Relaxed structures from a DFT study of Cl at the coincidence interface of W(001) with TiN(001)

They can include metastable forms and reference structures, such as a clean host or a free molecule. Learned potentials proposed many of the starting structures, and made any amorphous part.

A periodic cell (ClN36Ti36W70), relaxed in r2SCAN with the first 26 atoms held:
143
Lattice="6.3378 6.3378 0 -6.3378 6.3378 0 -0.3245 -0.1591 23.2528" pbc="T T T"
N -2.118 2.062 18.87
N -2.119 6.201 18.91
Ti 0.068 2.067 19.05
Ti -2.116 4.141 18.964
Ti 2.026 4.206 18.97
Ti -4.272 6.193 19.004
Ti 0.036 6.19 19.003
Ti 2.041 8.398 19.037
Ti 0.068 10.536 18.996
N -4.201 4.13 19.093
N -0.037 4.132 19.072
Ti 4.22 6.175 19.131
N -6.37 6.317 19.1
N 2.133 6.314 19.102
N -4.193 8.297 19.132
N -0.04 8.288 19.119
Ti -2.117 8.389 19.137
N -2.12 10.441 19.359
W -0.519 0.673 21.23
W -3.765 3.986 21.232
W -0.496 3.985 21.228
W 2.596 7.008 21.234
W -3.68 7.329 21.275
W -0.574 7.338 21.261
W 2.849 3.907 21.353
W -0.785 10.265 21.368
W -0.185 0.973 1.12
W -3.349 4.134 1.107
W -0.201 4.133 1.109
W 2.965 4.138 1.144
W -3.368 7.284 1.13
W -0.178 7.287 1.126
W 2.975 7.315 1.12
W -0.176 10.476 1.143
W 1.403 2.547 2.685
W -1.761 2.552 2.669
W -4.927 5.715 2.69
W -1.761 5.711 2.672
W 1.407 5.719 2.683
W 4.579 5.725 2.707
W -1.758 8.883 2.723
W 1.416 8.887 2.69
W -0.162 0.963 4.272
W -3.328 4.132 4.262
W -0.158 4.132 4.266
W 3.016 4.132 4.279
W -3.331 7.296 4.274
W -0.16 7.302 4.274
W 3.008 7.306 4.272
W -0.155 10.47 4.277
W -1.727 2.55 5.836
W 1.446 2.546 5.824
W -1.727 5.715 5.835
W 1.445 5.719 5.823
W -4.903 5.716 5.856
W 4.609 5.718 5.864
W -1.728 8.884 5.869
W 1.436 8.885 5.856
W -0.114 0.987 7.42
W -3.299 4.132 7.406
W -0.117 4.132 7.427
W 3.018 4.132 7.409
W -3.3 7.3 7.43
W -0.113 7.275 7.42
W 3.039 7.301 7.431
W -0.147 10.467 7.421
W 1.464 2.527 8.979
W -1.681 2.582 8.994
W -4.884 5.701 9.025
W -1.684 5.681 8.992
W 1.462 5.737 8.979
W 4.629 5.781 9.009
W -1.709 8.817 9.012
W 1.455 8.9 9.025
W -0.131 1.203 10.546
W -3.046 4.13 10.542
W -3.37 7.135 10.535
W -0.137 7.061 10.546
W 2.976 7.459 10.535
Cl 3.931 4.13 10.586
W 0.07 10.468 10.557
N -2.215 4.132 12.538
N -0.062 1.971 12.557
Ti -0.027 4.131 12.631
N -0.063 6.294 12.561
Ti -2.124 2.064 12.684
Ti -2.125 6.202 12.689
Ti 2.01 6.18 12.741
N 4.145 6.205 12.743
N -4.228 6.3 12.698
N 2.107 8.308 12.699
Ti -4.328 8.422 12.74
N -0.063 10.469 12.726
Ti -4.34 4.132 12.802
N 2.043 4.131 12.778
Ti -6.386 6.174 12.813
N -2.189 8.399 12.755
Ti -0.042 8.426 12.81
Ti -2.202 10.47 12.911
Ti -0.038 2.009 14.743
Ti -2.167 4.132 14.727
N -0.056 4.132 14.722
N -2.145 2.028 14.785
N -4.257 4.133 14.836
N -2.146 6.237 14.789
N 2.063 6.242 14.832
Ti -4.235 6.274 14.798
Ti -0.04 6.255 14.754
Ti 4.153 6.288 14.803
Ti -2.186 8.318 14.811
Ti 2.104 8.329 14.792
N -4.276 8.363 14.837
Ti 2.044 4.135 14.89
N -6.384 6.251 14.851
N -0.046 8.356 14.853
N -2.16 10.471 14.92
Ti -0.024 10.471 14.864
N -0.011 2.026 16.917
Ti -4.23 4.119 16.915
N -2.134 4.134 16.879
Ti -0.045 4.12 16.883
N -4.247 6.248 16.923
N -0.021 6.244 16.904
Ti -2.128 6.289 16.95
N 2.082 8.36 16.933
Ti -2.123 1.989 16.962
N 2.086 4.131 16.954
N 4.204 6.231 16.973
Ti -6.391 6.28 16.961
Ti 2.115 6.278 16.963
Ti -0.062 8.345 16.977
Ti -4.218 8.352 16.983
N -2.135 8.373 16.985
Ti -2.135 10.461 16.994
N -0.025 10.47 16.956
W -2.112 2.384 22.715
W 1.044 5.548 22.741
W -5.27 5.552 22.746
W -2.11 5.564 22.718
W 1.036 2.395 22.758
W 4.219 5.591 22.834
W 1.072 8.732 22.759
W -2.117 8.703 22.897

A periodic cell (ClN36Ti36W70), relaxed in r2SCAN with the first 26 atoms held:
143
Lattice="6.3378 6.3378 0 -6.3378 6.3378 0 -0.3245 -0.1591 23.2528" pbc="T T T"
N -2.118 2.062 18.87
N -2.119 6.201 18.91
Ti 0.068 2.067 19.05
Ti -2.116 4.141 18.964
Ti 2.026 4.206 18.97
Ti -4.272 6.193 19.004
Ti 0.036 6.19 19.003
Ti 2.041 8.398 19.037
Ti 0.068 10.536 18.996
N -4.201 4.13 19.093
N -0.037 4.132 19.072
Ti 4.22 6.175 19.131
N -6.37 6.317 19.1
N 2.133 6.314 19.102
N -4.193 8.297 19.132
N -0.04 8.288 19.119
Ti -2.117 8.389 19.137
N -2.12 10.441 19.359
W -0.519 0.673 21.23
W -3.765 3.986 21.232
W -0.496 3.985 21.228
W 2.596 7.008 21.234
W -3.68 7.329 21.275
W -0.574 7.338 21.261
W 2.849 3.907 21.353
W -0.785 10.265 21.368
W -0.203 0.948 1.116
W -3.369 4.109 1.106
W -0.22 4.107 1.108
W 2.946 4.112 1.141
W -3.385 7.259 1.129
W -0.198 7.263 1.122
W 2.954 7.289 1.121
W -0.195 10.449 1.146
W -1.788 2.516 2.667
W 1.377 2.509 2.685
W -4.953 5.679 2.691
W -1.788 5.676 2.671
W 1.378 5.682 2.685
W 4.551 5.686 2.705
W -1.786 8.844 2.723
W 1.387 8.849 2.692
W -0.196 0.914 4.26
W -3.365 4.085 4.262
W -0.195 4.086 4.268
W 2.977 4.081 4.268
W -3.366 7.249 4.277
W -0.196 7.255 4.267
W 2.969 7.255 4.278
W -0.193 10.422 4.282
W -1.774 2.487 5.824
W 1.399 2.482 5.833
W -1.773 5.659 5.831
W 1.395 5.654 5.834
W -4.945 5.654 5.861
W 4.562 5.655 5.851
W -1.767 8.827 5.878
W 1.395 8.825 5.859
W -0.185 0.891 7.412
W -0.197 4.042 7.405
W -3.36 4.059 7.416
W 2.994 4.064 7.401
W -3.354 7.225 7.433
W -0.165 7.238 7.411
W 3.01 7.229 7.412
W -0.193 10.411 7.445
W 1.386 5.555 8.944
W -1.748 2.477 8.992
W 1.391 2.474 8.976
W -4.942 5.621 9.048
W -1.741 5.627 8.968
W 4.597 5.642 9.038
W -1.768 8.775 9.066
W 1.441 8.835 9.056
W -0.162 1.144 10.513
W 2.89 3.917 10.516
W -3.043 4.099 10.527
W -3.43 7.117 10.548
W -0.303 7.083 10.54
W -0.187 10.401 10.535
Cl 2.223 7.052 10.578
N -0.062 1.989 12.519
N -2.204 4.138 12.517
N 2.132 4.172 12.541
Ti -0.034 4.154 12.573
N -0.044 6.326 12.577
Ti -2.184 2.015 12.684
Ti -2.103 6.237 12.676
N -4.204 6.339 12.659
Ti -4.296 8.434 12.694
N -0.043 10.496 12.699
Ti -4.327 4.129 12.803
Ti -6.377 6.21 12.801
Ti 2.099 6.302 12.838
N 4.173 6.28 12.821
Ti -2.098 10.538 12.817
N -2.117 8.425 12.854
N 2.056 8.398 12.889
Ti -0.04 8.451 12.862
Ti -0.023 2.038 14.719
Ti -2.139 4.154 14.714
N -0.026 4.151 14.683
N -2.118 2.06 14.76
N -4.246 4.167 14.835
Ti 2.088 4.151 14.78
N -6.357 6.278 14.845
Ti -4.209 6.304 14.782
N -2.132 6.26 14.791
Ti -0.039 6.257 14.775
N -4.261 8.388 14.822
Ti -2.181 8.359 14.816
N 2.082 6.264 14.862
Ti 4.195 6.287 14.858
N -0.033 8.378 14.887
Ti 2.114 8.383 14.88
N -2.143 10.497 14.889
Ti -0.035 10.504 14.872
N 0 2.04 16.907
Ti -4.222 4.145 16.925
N -2.12 4.146 16.876
Ti -0.027 4.127 16.872
N 2.095 4.142 16.917
N -4.238 6.268 16.916
N -0.016 6.251 16.909
Ti 2.123 6.283 16.948
Ti -2.111 2.003 16.963
N 4.217 6.243 16.986
Ti -6.375 6.295 16.959
Ti -2.124 6.301 16.955
Ti -4.212 8.367 16.99
N -2.131 8.386 16.992
Ti -0.059 8.357 16.988
N 2.088 8.376 16.967
Ti -2.133 10.472 17.034
N -0.02 10.487 16.961
W -2.123 2.37 22.714
W -5.283 5.537 22.745
W -2.121 5.55 22.717
W 1.035 5.537 22.741
W 1.025 2.379 22.758
W 4.209 5.578 22.835
W 1.064 8.719 22.759
W -2.124 8.69 22.896

A periodic cell (ClN36Ti36W70), relaxed in r2SCAN with the first 26 atoms held:
143
Lattice="6.3378 6.3378 0 -6.3378 6.3378 0 -0.3245 -0.1591 23.2528" pbc="T T T"
N -2.118 2.062 18.87
N -2.119 6.201 18.91
Ti 0.068 2.067 19.05
Ti -2.116 4.141 18.964
Ti 2.026 4.206 18.97
Ti -4.272 6.193 19.004
Ti 0.036 6.19 19.003
Ti 2.041 8.398 19.037
Ti 0.068 10.536 18.996
N -4.201 4.13 19.093
N -0.037 4.132 19.072
Ti 4.22 6.175 19.131
N -6.37 6.317 19.1
N 2.133 6.314 19.102
N -4.193 8.297 19.132
N -0.04 8.288 19.119
Ti -2.117 8.389 19.137
N -2.12 10.441 19.359
W -0.519 0.673 21.23
W -3.765 3.986 21.232
W -0.496 3.985 21.228
W 2.596 7.008 21.234
W -3.68 7.329 21.275
W -0.574 7.338 21.261
W 2.849 3.907 21.353
W -0.785 10.265 21.368
W -0.218 0.995 1.127
W -3.381 4.155 1.119
W -0.231 4.154 1.122
W -3.399 7.305 1.14
W -0.21 7.308 1.138
W 2.944 7.333 1.13
W 2.933 4.159 1.152
W -0.208 10.498 1.155
W -1.806 2.581 2.679
W 1.357 2.578 2.706
W -4.972 5.748 2.702
W -1.805 5.741 2.686
W 1.362 5.748 2.697
W 4.532 5.755 2.724
W -1.806 8.913 2.732
W 1.371 8.916 2.703
W -0.223 1.004 4.281
W -3.388 4.174 4.282
W -0.219 4.172 4.29
W 2.949 4.175 4.289
W -3.394 7.342 4.292
W -0.22 7.341 4.288
W 2.948 7.342 4.295
W -0.22 10.511 4.295
W -1.796 2.592 5.848
W 1.373 2.592 5.884
W -4.976 5.77 5.877
W -1.801 5.764 5.851
W 1.371 5.759 5.856
W 4.534 5.763 5.902
W -1.809 8.936 5.891
W 1.365 8.934 5.868
W -0.211 1.024 7.439
W -3.394 4.177 7.429
W -0.201 4.178 7.432
W 2.947 4.184 7.445
W -0.201 7.367 7.431
W -0.221 10.528 7.439
W -3.397 7.365 7.474
W 2.946 7.365 7.459
W -1.797 5.781 8.919
W -1.824 2.606 8.991
W -4.964 5.794 9.044
W 1.379 5.811 9.017
W -1.814 8.937 9.045
W 4.535 5.782 9.115
W 1.342 8.98 9.054
Cl 0.462 3.581 10.097
W -0.144 1.093 10.443
W 2.931 4.106 10.46
W -3.108 4.283 10.54
W -0.311 7.149 10.549
W -3.271 7.211 10.592
W 2.845 7.522 10.566
W -0.23 10.566 10.555
N -2.17 4.106 12.507
N -0.033 6.256 12.527
N -0.01 1.961 12.572
N 2.123 4.092 12.607
Ti -2.068 2.02 12.655
Ti -0.023 4.112 12.715
Ti 2.059 6.148 12.677
Ti -6.363 6.171 12.748
Ti -2.077 6.155 12.715
N -4.197 6.277 12.684
N -2.145 8.315 12.74
N 2.157 8.262 12.664
N -0.023 10.446 12.692
Ti -4.31 4.057 12.78
Ti -4.29 8.381 12.751
Ti 0.038 8.393 12.782
Ti -2.091 10.454 12.752
N 4.24 6.178 12.868
Ti -2.134 4.109 14.731
N -0.007 4.108 14.747
Ti -0.01 6.227 14.742
N -2.118 2.007 14.777
Ti -0.015 1.988 14.773
N -4.235 4.109 14.818
Ti 2.123 4.119 14.83
N -6.344 6.233 14.85
Ti -4.197 6.239 14.783
N -2.119 6.217 14.8
N 2.096 6.219 14.816
Ti 4.188 6.25 14.803
N -4.239 8.342 14.832
Ti -2.14 8.302 14.779
N -0.01 8.333 14.841
Ti 2.14 8.3 14.775
Ti -0.03 10.459 14.844
N -2.127 10.443 14.874
Ti -0.025 4.113 16.849
N 0.004 2.014 16.92
Ti -4.222 4.109 16.904
N -2.12 4.121 16.879
N 2.106 4.123 16.924
N -4.234 6.237 16.917
N -0.003 6.235 16.9
Ti -2.114 6.283 16.943
N 2.097 8.346 16.92
N -0.011 10.458 16.943
Ti -2.111 1.977 16.966
N 4.22 6.216 16.978
Ti -6.373 6.266 16.972
Ti 2.129 6.263 16.972
Ti -4.2 8.343 16.968
Ti -0.043 8.338 16.967
N -2.118 8.365 16.973
Ti -2.12 10.445 17.023
W -2.13 2.395 22.719
W -2.129 5.575 22.727
W 1.023 5.562 22.747
W 1.021 2.405 22.764
W -5.288 5.561 22.753
W 4.202 5.599 22.842
W 1.055 8.745 22.765
W -2.131 8.713 22.902

A slab (ClN36Ti36W71), relaxed in r2SCAN with the first 26 atoms held:
144
Lattice="6.3378 6.3378 0 -6.3378 6.3378 0 0 0 34.14" pbc="T T F"
N 4.22 8.4 12.74
Ti -2.116 4.141 12.835
Ti 2.026 4.206 12.84
N -2.119 6.201 12.781
Ti 0.068 2.067 12.921
N -0.037 4.132 12.942
Ti -4.272 6.193 12.874
Ti 0.036 6.19 12.873
Ti 2.041 8.398 12.907
Ti 0.068 10.536 12.866
Ti 4.22 6.175 13.001
N 2.133 6.314 12.973
N 6.306 6.317 12.971
N -4.193 8.297 13.003
N -0.04 8.288 12.989
Ti -2.117 8.389 13.007
N 2.137 10.468 12.963
N -2.12 10.441 13.229
W -0.519 0.673 15.1
W -3.765 3.986 15.102
W -0.496 3.985 15.098
W 2.596 7.008 15.104
W -3.68 7.329 15.145
W -0.574 7.338 15.132
W 2.849 3.907 15.223
W -0.785 10.265 15.238
N -0.006 2.019 6.5
N -2.118 4.13 6.495
N 2.115 4.129 6.529
N -4.228 6.247 6.506
N -0.008 6.248 6.504
N 4.22 6.244 6.501
N -2.118 8.356 6.508
N 2.109 8.357 6.502
N -0.013 10.467 6.53
Ti 4.22 8.356 6.645
Ti -0.005 4.13 6.667
Ti -2.119 6.245 6.653
Ti 2.112 6.245 6.678
Ti -4.227 8.356 6.68
Ti -0.009 8.356 6.681
Ti -2.117 10.469 6.691
Ti 2.108 10.469 6.669
Ti -0.009 12.583 6.679
N -2.118 6.246 8.645
N 4.22 8.356 8.639
Ti 0.002 2.018 8.665
Ti -2.118 4.134 8.656
N -0.006 4.13 8.655
Ti 2.105 4.136 8.713
Ti -4.238 6.241 8.677
Ti 0.003 6.241 8.674
N 2.113 6.247 8.68
Ti 4.221 6.242 8.66
N -4.227 8.359 8.685
Ti -2.118 8.358 8.668
N -0.009 8.359 8.685
Ti 2.1 8.357 8.668
N -2.117 10.47 8.699
Ti -0.002 10.474 8.714
N 2.108 10.468 8.659
N -0.01 12.584 8.683
Ti -0.018 4.121 10.746
N 0.007 2.024 10.804
N -2.119 4.133 10.767
N 2.114 4.133 10.808
N -4.233 6.245 10.794
N -0.003 6.246 10.791
N 4.22 6.23 10.835
Ti -2.118 6.288 10.802
Ti 2.136 6.277 10.796
Ti -4.198 8.348 10.82
Ti -0.041 8.347 10.816
Ti 4.224 8.325 10.817
N -2.118 8.374 10.848
N 2.097 8.361 10.803
Ti -2.116 10.46 10.844
N -0.012 10.47 10.819
Ti 2.116 10.46 10.755
Ti -0.034 12.614 10.8
W -2.131 2.386 16.592
W 1.019 2.396 16.637
W -5.287 5.554 16.623
W -2.13 5.565 16.599
W 1.024 5.552 16.619
W 1.055 8.735 16.637
W 4.202 5.592 16.712
W -2.131 8.706 16.778
W -3.707 3.978 18.247
W -0.558 3.976 18.247
W -0.544 0.816 18.256
W 2.606 3.981 18.277
W -3.726 7.129 18.266
W -0.537 7.13 18.26
W 2.616 7.156 18.26
W -0.535 10.319 18.282
W -2.133 2.396 19.811
W 1.03 2.389 19.833
W -5.3 5.56 19.83
W -2.133 5.554 19.817
W 1.035 5.562 19.831
W 4.205 5.568 19.848
W 1.043 8.73 19.83
W -2.133 8.728 19.865
W -0.551 0.807 21.415
W -3.718 3.975 21.413
W -0.548 3.976 21.422
W 2.621 3.975 21.419
W -3.717 7.144 21.422
W -0.546 7.145 21.41
W 2.62 7.147 21.425
W -0.549 10.316 21.419
W -2.131 2.392 22.987
W 1.031 2.393 23.005
W -5.303 5.563 23.002
W -2.128 5.555 22.995
W 1.032 5.555 23.004
W 4.198 5.561 23.01
W -2.137 8.726 23.015
W 1.035 8.727 22.998
W -0.55 7.129 24.544
W -0.556 0.82 24.573
W -3.703 3.978 24.574
W -0.531 3.974 24.602
W 2.599 3.957 24.561
W 2.615 7.147 24.599
W -3.704 7.16 24.586
W -0.556 10.312 24.557
W -2.116 2.426 26.148
W 1.057 2.377 26.219
W 1.034 5.544 26.213
W 4.155 5.522 26.177
W -5.294 5.585 26.151
W -2.108 5.578 26.165
W -2.131 8.729 26.222
W 0.994 8.707 26.168
W 2.598 3.931 27.582
W 5.576 7.006 27.608
W -0.54 7.149 27.561
W -0.375 10.477 27.602
W -3.855 3.88 27.686
W -3.638 7.033 27.657
W 2.767 7.395 27.652
Cl -3.706 5.544 29.618

A slab (ClN36Ti36W71), relaxed in r2SCAN with the first 26 atoms held:
144
Lattice="6.3378 6.3378 0 -6.3378 6.3378 0 0 0 34.14" pbc="T T F"
N 4.22 8.4 12.74
Ti -2.116 4.141 12.835
Ti 2.026 4.206 12.84
N -2.119 6.201 12.781
Ti 0.068 2.067 12.921
N -0.037 4.132 12.942
Ti -4.272 6.193 12.874
Ti 0.036 6.19 12.873
Ti 2.041 8.398 12.907
Ti 0.068 10.536 12.866
Ti 4.22 6.175 13.001
N 2.133 6.314 12.973
N 6.306 6.317 12.971
N -4.193 8.297 13.003
N -0.04 8.288 12.989
Ti -2.117 8.389 13.007
N 2.137 10.468 12.963
N -2.12 10.441 13.229
W -0.519 0.673 15.1
W -3.765 3.986 15.102
W -0.496 3.985 15.098
W 2.596 7.008 15.104
W -3.68 7.329 15.145
W -0.574 7.338 15.132
W 2.849 3.907 15.223
W -0.785 10.265 15.238
N -0.006 2.019 6.5
N -2.118 4.13 6.495
N 2.115 4.128 6.528
N -4.228 6.247 6.506
N -0.008 6.248 6.504
N 4.22 6.244 6.501
N -2.118 8.356 6.508
N 2.108 8.357 6.502
N -0.013 10.467 6.53
Ti 4.22 8.357 6.645
Ti -0.005 4.13 6.668
Ti -2.119 6.245 6.652
Ti 2.112 6.244 6.678
Ti -4.227 8.355 6.68
Ti -0.008 8.356 6.681
Ti -2.118 10.469 6.691
Ti 2.108 10.469 6.669
Ti -0.009 12.583 6.679
N -2.118 6.246 8.645
N 4.22 8.356 8.639
Ti 0.002 2.017 8.665
Ti -2.119 4.134 8.656
N -0.006 4.129 8.655
Ti 2.105 4.137 8.713
Ti -4.238 6.241 8.677
Ti 0.003 6.241 8.674
N 2.113 6.247 8.68
Ti 4.22 6.242 8.66
N -4.227 8.359 8.685
Ti -2.119 8.358 8.667
N -0.009 8.359 8.684
Ti 2.101 8.357 8.668
N -2.117 10.47 8.699
Ti -0.002 10.474 8.714
N 2.107 10.468 8.659
N -0.01 12.584 8.683
Ti -0.018 4.121 10.746
N 0.006 2.023 10.804
N -2.119 4.133 10.767
N 2.114 4.132 10.808
N -4.233 6.245 10.794
N -0.003 6.246 10.791
N 4.22 6.23 10.835
Ti -2.118 6.288 10.802
Ti 2.136 6.277 10.795
Ti -4.198 8.348 10.819
Ti -0.041 8.346 10.816
Ti 4.224 8.325 10.817
N -2.118 8.374 10.848
N 2.097 8.361 10.803
Ti -2.116 10.46 10.844
N -0.012 10.47 10.82
Ti 2.116 10.46 10.755
Ti -0.034 12.614 10.801
W -2.129 2.385 16.593
W 1.02 2.395 16.637
W -5.287 5.553 16.623
W -2.129 5.564 16.597
W 1.025 5.552 16.619
W 1.056 8.735 16.636
W 4.203 5.591 16.713
W -2.13 8.704 16.777
W -3.706 3.976 18.246
W -0.557 3.976 18.246
W -0.542 0.816 18.254
W 2.607 3.979 18.276
W -3.725 7.128 18.268
W -0.537 7.129 18.262
W 2.617 7.154 18.258
W -0.534 10.318 18.284
W -2.132 2.394 19.809
W 1.032 2.388 19.834
W -5.297 5.559 19.83
W -2.131 5.554 19.816
W 1.035 5.561 19.831
W 4.207 5.566 19.848
W 1.044 8.728 19.829
W -2.131 8.726 19.864
W -0.548 0.805 21.409
W -3.716 3.976 21.413
W -0.546 3.975 21.421
W 2.622 3.975 21.418
W -3.717 7.142 21.428
W -0.547 7.144 21.416
W 2.623 7.145 21.42
W -0.546 10.312 21.424
W -2.125 2.392 22.984
W 1.034 2.394 23.01
W -5.301 5.562 23
W -2.127 5.559 22.987
W 1.033 5.555 23.003
W 4.201 5.559 23.01
W -2.137 8.726 23.017
W 1.039 8.726 22.997
W -0.552 0.819 24.557
W -3.707 3.979 24.566
W -0.529 3.974 24.607
W 2.593 3.98 24.56
W -0.548 7.129 24.571
W 2.631 7.127 24.584
W -3.715 7.15 24.602
W -0.548 10.312 24.573
W -2.119 2.383 26.131
W -2.107 5.54 26.147
W 1.06 8.695 26.146
W 1.027 2.391 26.224
W 4.184 5.544 26.19
W -5.332 5.589 26.165
W 1.054 5.565 26.221
W -2.166 8.766 26.192
W -0.695 0.742 27.64
W 2.568 3.976 27.577
W -3.926 4.075 27.626
W -3.513 6.955 27.642
W -0.693 7.293 27.61
W -0.282 10.164 27.638
W 2.824 7.287 27.684
Cl 4.268 7.191 29.718

A slab (ClN36Ti36W71), relaxed in r2SCAN with the first 26 atoms held:
144
Lattice="6.3378 6.3378 0 -6.3378 6.3378 0 0 0 34.14" pbc="T T F"
N 4.22 8.4 12.74
Ti -2.116 4.141 12.835
Ti 2.026 4.206 12.84
N -2.119 6.201 12.781
Ti 0.068 2.067 12.921
N -0.037 4.132 12.942
Ti -4.272 6.193 12.874
Ti 0.036 6.19 12.873
Ti 2.041 8.398 12.907
Ti 0.068 10.536 12.866
Ti 4.22 6.175 13.001
N 2.133 6.314 12.973
N 6.306 6.317 12.971
N -4.193 8.297 13.003
N -0.04 8.288 12.989
Ti -2.117 8.389 13.007
N 2.137 10.468 12.963
N -2.12 10.441 13.229
W -0.519 0.673 15.1
W -3.765 3.986 15.102
W -0.496 3.985 15.098
W 2.596 7.008 15.104
W -3.68 7.329 15.145
W -0.574 7.338 15.132
W 2.849 3.907 15.223
W -0.785 10.265 15.238
N -0.006 2.019 6.5
N -2.118 4.13 6.495
N 2.115 4.129 6.529
N -4.228 6.247 6.506
N -0.008 6.248 6.504
N 4.22 6.244 6.501
N -2.118 8.357 6.508
N 2.109 8.357 6.502
N -0.012 10.467 6.53
Ti 4.22 8.357 6.645
Ti -0.005 4.13 6.667
Ti -2.119 6.245 6.653
Ti 2.112 6.244 6.678
Ti -4.227 8.356 6.68
Ti -0.009 8.356 6.681
Ti -2.117 10.47 6.691
Ti 2.108 10.469 6.669
Ti -0.009 12.583 6.679
N -2.118 6.246 8.645
N 4.22 8.356 8.639
Ti 0.002 2.018 8.665
Ti -2.118 4.134 8.656
N -0.006 4.129 8.655
Ti 2.105 4.136 8.712
Ti -4.238 6.241 8.677
Ti 0.003 6.241 8.674
N 2.113 6.247 8.68
Ti 4.221 6.242 8.66
N -4.227 8.359 8.685
Ti -2.118 8.358 8.667
N -0.009 8.359 8.685
Ti 2.1 8.357 8.668
N -2.117 10.47 8.699
Ti -0.002 10.474 8.714
N 2.108 10.468 8.659
N -0.01 12.584 8.683
Ti -0.018 4.121 10.746
N 0.007 2.024 10.804
N -2.119 4.133 10.767
N 2.114 4.132 10.808
N -4.233 6.245 10.794
N -0.003 6.246 10.791
N 4.22 6.23 10.835
Ti -2.118 6.288 10.802
Ti 2.136 6.277 10.796
Ti -4.197 8.348 10.819
Ti -0.041 8.347 10.816
Ti 4.224 8.325 10.817
N -2.118 8.374 10.847
N 2.097 8.361 10.803
Ti -2.116 10.46 10.844
N -0.012 10.47 10.82
Ti 2.116 10.46 10.755
Ti -0.033 12.614 10.8
W -2.131 2.387 16.593
W 1.019 2.396 16.635
W -5.287 5.553 16.623
W -2.128 5.565 16.601
W 1.024 5.553 16.62
W 1.055 8.735 16.64
W 4.203 5.592 16.71
W -2.131 8.705 16.779
W -3.705 3.977 18.244
W -0.558 3.976 18.247
W -0.543 0.815 18.257
W 2.606 3.981 18.278
W -3.724 7.128 18.268
W -0.537 7.13 18.26
W 2.616 7.155 18.26
W -0.534 10.317 18.284
W -2.132 2.395 19.811
W 1.03 2.39 19.828
W -5.298 5.559 19.828
W -2.133 5.555 19.822
W 1.036 5.561 19.833
W 4.207 5.567 19.844
W 1.044 8.729 19.834
W -2.131 8.727 19.865
W -0.546 0.809 21.414
W -3.715 3.975 21.408
W -0.548 3.979 21.421
W 2.622 3.975 21.418
W -3.718 7.143 21.426
W -0.545 7.143 21.414
W 2.623 7.147 21.423
W -0.546 10.315 21.424
W -2.128 2.396 22.989
W 1.034 2.395 22.991
W -5.297 5.557 22.995
W -2.126 5.558 23.01
W 1.033 5.558 23.011
W 4.203 5.557 22.999
W -2.133 8.722 23.018
W 1.04 8.72 23.008
W -3.695 3.975 24.547
W 2.601 3.975 24.549
W -0.547 0.806 24.57
W -0.546 4.006 24.616
W -3.709 7.144 24.59
W -0.545 7.118 24.567
W 2.616 7.146 24.59
W -0.547 10.304 24.575
W -2.117 2.417 26.146
W 1.024 2.414 26.145
W -5.274 5.533 26.148
W 4.18 5.537 26.149
W -2.132 5.571 26.236
W 1.04 5.572 26.236
W -2.132 8.706 26.179
W 1.041 8.708 26.178
W -3.774 3.875 27.584
W 2.69 3.866 27.586
W -3.992 7.264 27.639
W -0.544 7.262 27.618
W 2.893 7.267 27.635
W -0.542 0.559 27.653
W -0.553 10.529 27.689
Cl -0.546 8.734 29.61
